Calculated properties

DFT-PBEsol gives the bismuth scandium aluminum oxide Bi₂ScAlO₆ (R3) a static dielectric constant ε0 of 46.

DFT-PBEsol predicts that BeZn₂SeTeS (Cm) has a formation energy per atom of -0.6 eV per atom.

PET-OMat-S (machine-learned potential) predicts that MgGe₂S₂Se (Immm) has a formation energy per atom of -0.6 eV per atom.

DFT-PBEsol predicts that SrLa₂Se₂F₄ (I4/mmm) has a K0 of 85 GPa.

DFT-PBEsol predicts that Al₃B₂As₅ (R3m) (+2.4% (10-10) biaxial strain, out-of-plane dimension fixed) has a ΔE vs. the undeformed cell of 14.40 meV per atom and an average in-plane stress (tensile positive) of 4.786 GPa.

DFT-PBEsol predicts that the zirconium palladium oxide ZrPd₂O₆ (P-31m) (+1% uniaxial strain parallel to [1-100]) has a ΔE vs. the undeformed cell of 0.720 meV per atom and a uniaxial stress (tension positive) of 2.085 GPa.

DFT-r2SCAN gives the niobium vanadium iron antimonide NbV₃Fe₄Sb₄ (P-43m) a hole eff. mass (directional harmonic avg.) of 0.955 m_0, a Γ-point frequency of the computational cell's topmost phonon branch of 347.3 cm-1 and an energy of mixing ΔE_mix (reference states: NbFeSb and VFeSb, both in space group F-43m) of 11.47 meV per atom.

HISS gives Hf₂SnS₂Se₄ (P3m1) a calculated electronic band gap of 1.4 eV.